{"compound": "NaNpN2", "space_group": "C2/m, No. 12", "method": "DFT-r2SCAN", "calculated least direct gap [eV]": 1.28, "calculated band gap with spin-orbit coupling [eV]": 1.10}
{"compound": "Ni2Rh3", "space_group": "C2/m, No. 12", "method": "DFT-r2SCAN", "mean Bader basin volume (Ni) [Å³]": 10.5, "mean Bader basin volume (Rh) [Å³]": 14.2}
{"compound": "MgGaAl3", "space_group": "P21/m, No. 11", "method": "DFT-r2SCAN", "volume [Å³ per atom]": 18.1}
{"compound": "La6BiSb2Se3", "space_group": "C2/m, No. 12", "method": "r²SCAN+rVV10", "elastic constant (C44) [GPa]": 68.2, "elastic constant (C55) [GPa]": 27.7, "elastic constant (C66) [GPa]": 24.9, "elastic constant (C15) [GPa]": 20.4, "elastic constant (C25) [GPa]": -10.7, "elastic constant (C35) [GPa]": -8.1}
{"compound": "Co2PdGe2", "space_group": "P4/mbm, No. 127", "method": "DFT-r2SCAN", "interband ε2 (0.5 eV)": 48, "interband ε2 (0.75 eV)": 33, "interband ε2 (1 eV)": 27, "interband ε2 (1.25 eV)": 20, "interband ε2 (1.5 eV)": 18, "interband ε2 (2 eV)": 16}
{"compound": "RbTlSiTe2S", "space_group": "C2/m", "method": "r²SCAN+rVV10 shifted to the HSE06 gap", "calculated onset above band gap [eV]": 0.15, "onset of direct absorption at 10 per μm [eV]": 2.90, "direct absorption at 589 nm [per μm]": 0.00, "efficiency of an ideal solar cell 0.5 μm thick by direct absorption [%]": 13.8}
{"compound": "FeNi2Pt", "space_group": "I-4m2, No. 119", "method": "DFT-r2SCAN", "plasma frequency [eV]": 5.61, "rms Fermi velocity [×10⁵ m/s]": 3.77, "resistivity times mean free path [×10⁻¹⁶ Ω m²]": 9.26, "lowest plasma frequency [eV]": 5.54, "highest plasma frequency [eV]": 5.74, "resistivity times mean free path along best axis [×10⁻¹⁶ Ω m²]": 8.36}
{"compound": "RbTiIBr4", "space_group": "C2/m, No. 12", "method": "r²SCAN+rVV10", "volume [Å³ per atom]": 38.8}